{"formula": "MnPtS2", "sg": "R-3m", "xc": "PBEsol+SOC", "average DOS within approximately ±0.2 eV of the Fermi level [states/eV per atom]": 0.432, "largest atomic spin magnetic moment [Bohr magnetons]": 1.859, "maximum absolute local orbital moment [Bohr magnetons]": 0.017}
{"formula": "ScFeMo₄", "sg": "#12", "xc": "r2SCAN", "average DOS within approximately ±0.2 eV of the Fermi level [states/eV per atom]": 0.868, "degree of spin polarisation around E_F [%]": 13.70, "largest atomic spin magnetic moment [Bohr magnetons]": 2.773}
{"formula": "Sr₂IrPtSi₂", "sg": "#115", "xc": "mBEEF", "average DOS within approximately ±0.2 eV of the Fermi level [states/eV per atom]": 0.277}
{"formula": "Ti₃Mn₂Pd", "sg": "#123", "xc": "AM05", "remark": "doubtful: the average over energy may be far from the value at the Fermi level itself, and can even change the other way", "average DOS within approximately ±0.2 eV of the Fermi level [states/eV per atom]": 0.494}
{"formula": "VIr₇", "sg": "#187", "xc": "TASK", "average DOS within approximately ±0.2 eV of the Fermi level [states/eV per atom]": 0.817}
{"formula": "SrNiCuAu", "sg": "Pm", "case": "+0.5% biaxial strain in the (100) plane", "xc": "PBEsol", "average DOS within approximately ±0.2 eV of the Fermi level [states/eV per atom]": 0.470, "strain energy [meV per atom]": 0.316, "average in-plane stress (tensile positive) [GPa]": 0.537}
{"formula": "Zr₂N₂Te", "sg": "#164", "case": "+0.75% uniaxial strain parallel to [11-20]", "xc": "PBEsol", "average DOS within approximately ±0.2 eV of the Fermi level [states/eV per atom]": 0.137, "strain energy [meV per atom]": 0.468, "uniaxial stress (+ tensile, − compressive) [GPa]": 1.258}
{"formula": "RuW₃C₂N₂", "sg": "#156", "xc": "HSE06", "average DOS within approximately ±0.2 eV of the Fermi level [states/eV per atom]": 0.342}